Simulation summary

the gas-phase reaction TiCl4 + Si(CH3)(OSiH3)3 → Ti(CH3)Cl3 + SiCl(OSiH3)3, second reactant: a molecular model of a methyl; surface modeled: a low-k organosilicate by ωB97X-D3(BJ) (remark: another of the model's groups binds in the highest saddle, which may lie too low) -> entropy of activation at 298 K with respect to the free reactants (singlet channel, 1 bar standard state) -219.4 J/(mol K), ZPE(TS) − ΣZPE(isolated reactants) for the singlet path 6.2 kJ/mol
gas-phase protolysis Mo(CH2CHCH2)Cp(CO)2 + HCl → Mo(CH2CHCH2)Cl(CO)2 + CpH by ωB97X-D3(BJ) -> entropy of activation at 298 K with respect to the free reactants (singlet channel, 1 bar standard state) -143.4 J/(mol K), ZPE(TS) − ΣZPE(isolated reactants) for the singlet path 3.8 kJ/mol
gas-phase reaction Hf(CH3O)(MeCp)2(CH3) + cyclo[CH2SiH2CH2SiH2] → Hf(CH2SiH2CH2SiH2CH3)(CH3O)(MeCp)2, second reactant: a molecular model of a carbosilane ring of two Si; surface modeled: a low-k organosilicate by ωB97X-D3(BJ) (remark: another of the model's groups binds in the highest saddle, which may lie too low) -> entropy of activation at 298 K with respect to the free reactants (singlet channel, 1 bar standard state) -228.1 J/(mol K), ZPE(TS) − ΣZPE(isolated reactants) for the singlet path 14.1 kJ/mol
gas-phase reaction Si(CH3)3(N(CH3)2) + C6H5OH → Si(CH3)3(OC6H5) + HN(CH3)2, second reactant: a molecular model of a phenolic hydroxyl; surface modeled: an oxidised carbon mask, or a resist by ωB97X-D3(BJ) -> entropy of activation at 298 K with respect to the free reactants (singlet channel, 1 bar standard state) -200.3 J/(mol K), ZPE(TS) − ΣZPE(isolated reactants) for the singlet path 8.7 kJ/mol
the gas-phase reaction MoOCl4 + Si(NH2)(OSiH3)3 → Mo(OSi(OSiH3)3)(NH2)Cl4, second reactant: a molecular model of an amino group on oxide; surface modeled: silicon oxynitride by ωB97X-D3(BJ) (ωB97X-V for some structures) -> entropy of activation at 298 K with respect to the free reactants (singlet channel, 1 bar standard state) -222.8 J/(mol K), ZPE(TS) − ΣZPE(isolated reactants) for the singlet path 6.5 kJ/mol
protolytic elimination of HF from ZrF4 + CH3OH to form Zr(CH3O)F3 in the gas phase by ωB97X-D3(BJ) -> entropy of activation at 298 K with respect to the free reactants (singlet channel, 1 bar standard state) -147.7 J/(mol K), ZPE(TS) − ΣZPE(isolated reactants) for the singlet path -2.3 kJ/mol
protolytic elimination of CH3CHCH2 from Pt(CH2CHCH2)2 + HCl to form Pt(CH2CHCH2)Cl in the gas phase by ωB97X-D3(BJ) -> entropy of activation at 298 K with respect to the free reactants (singlet channel, 1 bar standard state) -130.2 J/(mol K), ZPE(TS) − ΣZPE(isolated reactants) for the singlet path 1.4 kJ/mol
bimolecular gas-phase abstraction step H + InF3 → InF2 + HF by ωB97X-D3(BJ) -> entropy of activation at 298 K with respect to the free reactants (doublet channel, 1 bar standard state) -86.8 J/(mol K), ΔZPE‡ (doublet, relative to separated reactants) 7.4 kJ/mol
metathesis reaction SiH3N(CH3)2 + BCl3 → SiH2ClN(CH3)2 + BHCl2 in the gas phase by ωB97X-D3(BJ) -> entropy of activation at 298 K with respect to the free reactants (singlet channel, 1 bar standard state) -178.4 J/(mol K), ZPE(TS) − ΣZPE(isolated reactants) for the singlet path 10.5 kJ/mol
protolytic elimination of CH3CHCH2 from Pt(CH2CHCH2)2 + CH3OH to form Pt(CH2CHCH2)(CH3O) in the gas phase by ωB97X-D3(BJ) -> entropy of activation at 298 K with respect to the free reactants (singlet channel, 1 bar standard state) -155.0 J/(mol K), ZPE(TS) − ΣZPE(isolated reactants) for the singlet path -7.9 kJ/mol
gas-phase protolysis Ni(tmeda)Cl2 + HCOOH → Ni(tmeda)(HCOO)Cl + HCl, tmeda: tetramethylethylenediamine by ωB97X-D3(BJ) -> entropy change from separated reactants to the triplet-path TS at 298 K and 1 bar -182.4 J/(mol K), zero-point energy contribution to the activation enthalpy relative to the separated reactants on the triplet pathway -6.0 kJ/mol
metathesis reaction AlF3 + SiCl4 → AlClF2 + SiCl3F in the gas phase by ωB97X-D3(BJ) -> entropy of activation at 298 K with respect to the free reactants (singlet channel, 1 bar standard state) -157.6 J/(mol K), ZPE(TS) − ΣZPE(isolated reactants) for the singlet path 3.2 kJ/mol